Computed values

Task: estimate the r²SCAN result for the (120) surface of Ba2Zn3In5 [Ibam].
Answer: surface energy γ 0.68 J m⁻²

Q: What does r²SCAN give for the (010) surface plane of SrMg3GeN4 [Cm]?
A: The surface energy γ is 1.55 J m⁻².

Q: What does r2SCAN+rVV10 give for the (102) surface plane of ZrSe2S [P2_1/m]?
A: The surface energy γ is 0.34 J m⁻².

Task: estimate the r²SCAN result for the (110) surface plane of Cu2ZnSiTeS3 [Cm].
Answer: surface energy γ 0.44 J m⁻²

Q: What does r²SCAN give for the (111) surface of Zr9Co7In14 [Fm-3m]?
A: The surface energy γ is 1.11 J m⁻².

Task: estimate the r²SCAN result for the (10-11) surface plane of Mn12Ge5 [R32].
Answer: surface energy γ 1.36 J m⁻²

Q: What does r²SCAN give for the (001) surface of MgIrIn5 [P4/mmm]?
A: The surface energy γ is 0.62 J m⁻².

Q: What does r2SCAN+rVV10 give for the (101) surface plane of AgInGeSe4 [I-4]?
A: The surface energy γ is 0.54 J m⁻².

Q: What does r²SCAN give for the (105) surface plane of Hf3GeO8 [I-42m]?
A: The surface energy γ is 1.66 J m⁻².

Task: estimate the r2SCAN+rVV10 result for the (112) surface plane of La4Zn2O [I4/mmm].
Answer: surface energy γ 1.06 J m⁻²

Task: estimate the r²SCAN result for the (110) surface of Sc2TiO5 [Cmc21].
Answer: surface energy γ 0.91 J m⁻²

Q: What does r²SCAN give for the (311) surface plane of BaLaRh4 [F-43m]?
A: The surface energy γ is 1.26 J m⁻².